Computed values

compound  symmetry  system  method  remark  result
SiO2-on-Si3N4 structure  -  interstitial O (charge 0; 2.4 Å into the amorphous Si3N4 from the interface; nearest its centre are O at 0.0 Å, Si at 1.6 Å and Si at 1.6 Å) in a stack  PBEsol on HSE06 geometries  atoms' shifts narrowly missed their lab check; one small model of the interface; atoms move off their sites  initial-state N 1s binding-energy shift caused by the defect (one atom 3.0 Å from the defect's centre) 0.21 eV; initial-state N 1s binding-energy shift caused by the defect (one atom 3.1 Å from the defect's centre) -0.02 eV; initial-state O 1s binding-energy shift caused by the defect (one atom 3.2 Å from the defect's centre) -0.05 eV; initial-state Si 2p binding-energy shift caused by the defect (one atom 3.2 Å from the defect's centre) 0.11 eV; initial-state Si 2p binding-energy shift caused by the defect (one atom 3.3 Å from the defect's centre, the lower in value of 2 sorts there) -0.09 eV; initial-state Si 2p binding-energy shift caused by the defect (one atom 3.3 Å from the defect's centre, the higher in value of 2 sorts there) 0.08 eV
C substituting for Si at the coincidence interface of tetragonal MoSi2(110) with N-terminated wurtzite AlN(000-1)  -  substituting on the most open Si site, one solute atom per 0.71 nm², matched at 4:9 surface cells, rotated by 0.1°, AlN strained by -2.8% and -3.1%  r²SCAN  not checked against measurements; an idealized interface, with no sites tried inside the AlN  segregation energy from a substitutional site in bulk MoSi2 (negative if bound) -1.23 eV
Co  P63/mmc  in tension along [0001], other stresses relaxed  GGA-PBEsol  -  Young's modulus (at small strain) 414 GPa
reaction CH* → C* + H* on Si-terminated tetragonal WSi2(112) precovered with 12.1 O per nm²  -  1.24 nm² of surface per periodic cell  harmonic transition-state theory on rev-vdW-DF2  this method missed its lab check on clean surfaces' barriers; the surface itself rearranges; the layer rearranges into a higher form than its reference, and a lower one may exist; may include a further rebuilding of the surface  log10 of the forward rate constant in s⁻¹ (200 °C) 4.7; log10 of the forward rate constant in s⁻¹ (300 °C) 6.3; log10 of the forward rate constant in s⁻¹ (400 °C) 7.3; log10 of the backward rate constant in s⁻¹ (300 °C, per site at unit coverages) 11.1
MoS2 (2H polytype, P63/mmc) containing 5.8×10²⁰ P atoms per cm³ on 1.56% of its S lattice sites  -  neutral dopants periodically arranged in the layered bulk, cell fixed to the undoped r2SCAN+rVV10 one, spin-orbit interaction omitted  TASK on r²SCAN+rVV10 geometries  not checked against measurements  shift of the valence band edge on doping (aligned at the host's cores) 0.077 eV; spectral weight kept by the valence band edge 95 %; share of the valence band edge on P 2.6 %; shift of the conduction band edge on doping (aligned at the host's cores) 0.015 eV; spectral weight kept by the conduction band edge 97 %; share of the conduction band edge on P 0.2 %
ditantalum nitride (Ta2N)  P-31m  interstitial Br diffusion  r²SCAN+rVV10 on rescaled r²SCAN geometries  not checked against measurements; the lowest interstitial has a host atom off its site, which may take a high barrier to reach; in the undisturbed crystal it would dissolve less, bind to vacancies more strongly and perhaps move faster; the small cell strains the interstitial, raising its energy; the small cell strains the saddle, raising its energy; reaching this path from the most stable site may cost more  migration barrier for diffusion in three dimensions (without zero-point energy) 2.34 eV; migration barrier for diffusion in three dimensions (with zero-point energy from r2SCAN) 2.33 eV
regular Ge-Ge bond with added F near the interface of nitrided GeO2 on Ge(001)  -  depth in Ge = 1.1 Å, relative to interface 2  TASK  one site in one model; the passivant doesn't stay bonded at the defect; the same calculation in HSE06 missed its lab check  transition level above valence band of Ge (+1/-1) 0.12 eV
freestanding (011)-oriented ZrO2 thin film 10 cation layers thick, cut from the ferroelectric orthorhombic Pca2_1 phase  -  polar c axis, bare surfaces  r²SCAN+rVV10  not checked against measurements; it may have no barrier to the lower form; only metastable  mean bond length in cation layer 7 (counted from the polarization's positive face) 2.129 Å; mean bond length in cation layer 8 (counted from the polarization's positive face) 2.133 Å; mean bond length in cation layer 9 (counted from the polarization's positive face) 2.132 Å; mean bond length in cation layer 10 (counted from the polarization's positive face) 2.091 Å
tungsten semicarbide (W2C)  P-31m  substitutional Ir on the C site, lowest-energy inequivalent site, rich limits bounded by the elemental phases or spontaneous vacancy formation, competing compounds not considered  optB86b-vdW on r²SCAN geometries  not checked against measurements  solution energy (W-rich, Ir from bulk Ir) 4.35 eV; solution energy (C-rich, Ir from bulk Ir) 4.51 eV
amorphous In-Ga oxide (In:Ga = 3:1)  -  O atom (bonded to 2 In and 1 Ga; to 3 In and 1 Ga without the defect; 2.64 Å from the defect) at interstitial H (charge +1; as a hydroxyl; nearest metals In at 2.6 Å, In at 2.6 Å, In at 2.6 Å, In at 2.8 Å and In at 3.2 Å)  LAK on r²SCAN geometries  such values missed their lab check; a learned potential made the glass; includes a lasting rearrangement of the glass  quadrupole coupling C_Q of ¹⁷O -3.73 MHz
molybdenum disilicide (MoSi2)  I4/mmm  Fe interstitial defect  r²SCAN  -  Bader charge of Fe -1.89 e; magnetic moment of Fe 1.37 μB; relaxation volume 18.6 Å³; shortest Fe-Si distance 2.07 Å; shortest Fe-Mo distance 2.59 Å
SiCl2SiCl3 adsorbate on Mo5Si3(110), Si-terminated  -  -  optB88-vdW//rev-vdW-DF2  the same calculation in rev-vdW-DF2 missed its lab check  formation energy (against HCl(g), SiH4(g) and H2(g)) -5.87 eV
gaseous carbon monoxide (CO)  -  C atom (bonded to O), isolated molecule  all-electron r²SCAN ΔSCF on r²SCAN+rVV10 geometries  -  core-level C 1s binding-energy shift (relative to C bonded to 4 H in gaseous CH4) 5.52 eV
germanium Ge-Ge bond oxidation (aqueous, oxidizer H2SO5, cluster model GeH2(OH)-GeH3)  -  microsolvated by 3 additional waters, 1 M etchant with its components preassociated, oxidation via a stepwise route  ωB97M-V/SMD//B3LYP-D4  this method missed its lab check  electronic energy of the reactant complex relative to the separated reactants -49.2 kJ/mol; electronic energy of the first transition state relative to the separated reactants (Ge-O forms) -17.1 kJ/mol; electronic energy of the first intermediate relative to the separated reactants (adduct) -32.8 kJ/mol; electronic energy of the second transition state relative to the separated reactants (H transfer) -21.5 kJ/mol; electronic energy of the second intermediate relative to the separated reactants (adduct) -33.2 kJ/mol; electronic energy of the product complex relative to the separated reactants -441.5 kJ/mol
4H-SiC  P63mc  As on Si's site next to B on C's site, 4H polytype, charge +1, spin 1/2, on the quasi-cubic site of C and the quasi-cubic site of Si, about C1 symmetry, nucleus: B with 3 Si at 1.93 to 2.00 Å and 1 As at 1.94 Å, part of the defect and with the most spin  r²SCAN on HSE06 geometries  probably depends on the cell's size  quadrupole coupling eQVzz/h of ¹¹B -1.42 MHz; net spin on the atom (in its Voronoi cell) 0.246 electrons
silicon (Si)  Fd-3m  Tl_Si at the perfect screw dislocation, Burgers vector 1/2⟨110⟩, line along ⟨110⟩, core structure: glide set, reconstructed with a double period, one defect per 15.4 Å of line  dielectric-dependent r²SCAN hybrid on r²SCAN geometries  the same calculation in r2SCAN missed its lab check  binding energy to the dislocation (positive if they attract, charge -1) 0.56 eV
layered hexagonal phase of GaN containing zinc at 16.7% and hafnium at 16.7% of the cation sites, constrained to stay flat  -  in-plane lattice fixed to that of wurtzite (0001) at -2% biaxial strain, one Ga32Zn8Hf8N48 special quasirandom structure  HSE06 on r²SCAN+rVV10 geometries  not checked against measurements  energy relative to the wurtzite film 475.8 meV per formula unit
freestanding (111)-oriented HfO2 thin film 6 cation layers thick, cut from the ferroelectric orthorhombic Pca2_1 phase  -  polar axis c, with 1 × (OH⁻ added on the positive face and H⁺ added on the negative face), doped with 2 N for O and 1 O vacancy per 45 Å² cell, dopants in the outermost cation layer at the polarization's negative face  one-shot HSE06 on r²SCAN+rVV10 orbitals and geometries  the same calculation in r2SCAN+rVV10 missed its lab check; includes a lasting rearrangement of the host; the doped film is only metastable with the dopants in the middle  segregation energy from the film's middle (negative if favorable) -0.765 eV per N
zinc-blende aluminum arsenide  -  substitutional Be on the Al site, charge -1, atom: Al with 4 As at 2.45 to 2.48 Å, 4.0 Å from the defect  r²SCAN ΔSCF  such values missed their lab check, which had only other elements; one k-point can split like atoms by about 0.3 eV  core-level Al 2p binding-energy shift (relative to the perfect crystal) -0.36 eV; initial-state part of the Al 2p shift (relative to the perfect crystal) -0.35 eV; final-state (screening) part of the Al 2p shift (relative to the perfect crystal) -0.01 eV
gaseous BEt  -  name: ethylboron  G0W0@ωB97X-D3(BJ)//ωB97X-D3(BJ)  not checked against measurements  binding energy of occupied level 6 (counted from the highest, with levels of like energy grouped) 21.5 eV; binding energy of occupied level 7 (counted from the highest, with levels of like energy grouped) 25.0 eV
anatase TiO2 (I41/amd) containing 9.1×10²⁰ cm⁻³ substitutional Cl on O sites (1.56% site fraction)  -  dopants neutral and periodically arranged, cell fixed at undoped r2SCAN, Wyckoff site symmetry m, no SOC  r²SCAN  not checked against measurements; another form is close in energy, and other methods may prefer it  Fermi level above the conduction band edge (undoped host with as many electrons in rigid bands) 0.317 eV; density of states at the Fermi level (undoped host with as many electrons in rigid bands) 5.3e+21 per eV per cm³
rutile stannic oxide  P42/mnm  substitutional Sb on the Sn site paired with substitutional N on the O site, charge +1, spin 1/2, about Cs symmetry, nucleus: O with 1 Sb at 2.01 Å and 2 Sn at 2.09 to 2.13 Å, 2.62 Å from the atom with the most spin  PBEsol on HSE06 geometries  -  isotropic ¹⁷O hyperfine coupling a 4.79 MHz; axial ¹⁷O hyperfine coupling b (A∥ = a + 2b) -2.47 MHz; quadrupole coupling eQVzz/h of ¹⁷O 6.45 MHz; net spin on the atom (in its Voronoi cell) 0.007 electrons
gaseous IrCp2  -  name: bis(cyclopentadienyl)iridium  binary-encounter-Bethe (BEB) theory on G0W0 levels//ωB97X-D3(BJ)  not checked against measurements  total electron-impact ionization cross section at 8 eV 1.16 Å²; total electron-impact ionization cross section at 10 eV 3.07 Å²; total electron-impact ionization cross section at 12 eV 5.43 Å²; total electron-impact ionization cross section at 15 eV 9.55 Å²; total electron-impact ionization cross section at 20 eV 16.6 Å²; total electron-impact ionization cross section at 30 eV 26.2 Å²
Al(acac)Cl* dissociation to AlCl* and acac* on Al/Ru-terminated RuAl(110)  -  acac: acetylacetonate  RPBE//rev-vdW-DF2  this method puts whole depositions too far uphill  reaction energy (each species adsorbed separately) 0.35 eV